{"formula": "tribarium dinitride", "sg": "Ia-3", "case": "spin-paired calculation", "experiment": "Ba3N2 (phase not stated): density = 4.783 g/cm³ (298 K)", "xc": "r2SCAN meta-GGA", "density [g/cm^3]": 5.30, "atomisation energy per atom [eV per atom]": 3.65}
{"formula": "beryllium tungstate", "sg": "I-4", "xc": "r²SCAN+rVV10", "density [g/cm^3]": 3.98, "energy above the convex hull of competing phases [meV per atom]": 96, "atomisation energy per atom [eV per atom]": 6.41}
{"formula": "Bi3La5Ni", "sg": "P-62m", "xc": "r2SCAN meta-GGA", "density [g/cm^3]": 8.13, "energy above the convex hull of competing phases [meV per atom]": 53, "atomisation energy per atom [eV per atom]": 4.37, "DOS(E_F) [per eV per atom]": 0.81}
{"formula": "As2BFe4", "sg": "I4/mcm", "xc": "r2SCAN meta-GGA", "density [g/cm^3]": 7.46, "energy above the convex hull of competing phases [meV per atom]": 71, "atomisation energy per atom [eV per atom]": 4.46, "DOS(E_F) [per eV per atom]": 0.51}
{"formula": "NbRbSe2", "sg": "P6_3/mmc", "xc": "r²SCAN+rVV10", "density [g/cm^3]": 5.90, "energy above the convex hull of competing phases [meV per atom]": 59, "atomisation energy per atom [eV per atom]": 4.41}
{"formula": "AtCu", "sg": "F-43m", "xc": "r²SCAN+rVV10", "density [g/cm^3]": 7.64, "energy above the convex hull of competing phases [meV per atom]": 61}
{"formula": "As4C6Zr9", "sg": "R-3m", "xc": "r2SCAN meta-GGA", "density [g/cm^3]": 6.73, "energy above the convex hull of competing phases [meV per atom]": 94, "atomisation energy per atom [eV per atom]": 6.70, "DOS(E_F) [per eV per atom]": 0.22}
{"formula": "Bi2Ge3Te6", "sg": "R3m", "experiment": "density = 7.15 g/cm³ (directly measured density)", "xc": "optB86b-vdW", "density [g/cm^3]": 6.93, "energy above the convex hull of competing phases [meV per atom]": 31, "DOS(E_F) [per eV per atom]": 0.13}
{"formula": "yttrium sesquitelluride", "sg": "R-3m", "xc": "r²SCAN+D4", "density [g/cm^3]": 5.32, "energy above the convex hull of competing phases [meV per atom]": 74}
{"formula": "Mo12O47TeZr6", "sg": "Cm", "xc": "r²SCAN+rVV10", "density [g/cm^3]": 4.05, "atomisation energy per atom [eV per atom]": 6.17}
{"formula": "Na3As", "sg": "P63/mmc", "experiment": "density = 2.37 g/cm³ (X-ray density)", "xc": "r²SCAN+rVV10", "density [g/cm^3]": 2.45, "energy above the convex hull of competing phases [meV per atom]": -240, "atomisation energy per atom [eV per atom]": 2.16}
{"formula": "CsSbTe2", "sg": "R3m", "xc": "r²SCAN+rVV10", "density [g/cm^3]": 5.45, "energy above the convex hull of competing phases [meV per atom]": 25, "atomisation energy per atom [eV per atom]": 2.76}
{"formula": "GdIn16VAs6Se36", "sg": "P1", "xc": "r²SCAN+rVV10", "density [g/cm^3]": 5.44, "energy above the convex hull of competing phases [meV per atom]": 48, "atomisation energy per atom [eV per atom]": 3.36}
{"formula": "Ba7Nb4O24RbSc4", "sg": "P-43m", "xc": "r2SCAN meta-GGA", "density [g/cm^3]": 5.88, "energy above the convex hull of competing phases [meV per atom]": 23, "atomisation energy per atom [eV per atom]": 6.42}
{"formula": "SSe4Si5Ti5", "sg": "P4/n", "xc": "r2SCAN meta-GGA", "density [g/cm^3]": 4.95, "energy above the convex hull of competing phases [meV per atom]": 24, "atomisation energy per atom [eV per atom]": 4.95, "DOS(E_F) [per eV per atom]": 0.11}
{"formula": "Cs2Mg2SiSe", "sg": "Pmma", "xc": "r²SCAN+rVV10", "density [g/cm^3]": 3.73, "energy above the convex hull of competing phases [meV per atom]": 94, "atomisation energy per atom [eV per atom]": 2.78}